Crystal, Space group, System, Method, Theoretical band gap Eg [eV], measured
Cs2AuBr7 (100), I4/mmm, film 4.0 angstroms in thickness, hybrid DFT (HSE06), 1.71, -
Cs2PdH2, I4/mmm, -, LC-ωPBE, 6.43, -
MnFe3, I4/mmm, "(100) surface, 6.9 Å film", hybrid DFT (HSE06), 0.00, -
H4MnS2Cl2, C2/m, -, r²SCAN+D3(BJ), 2.54, -
Ba2In5Ga3, P-4m2, -, DFT (LDA), 0.00, -
Zr2NbAu, P4/mmm, "(110) surface, 9.7 Å film", rev-vdW-DF2, 0.00, -
HgSe, Cm, -, MS-B86bl, 0.00, HgSe (F-43m): band gap 0.0 eV (zero-gap material)
Zr2TiSn2Se10, C2/m, "sheet, 2-layer-thick film", DFT (r2SCAN), 0.50, -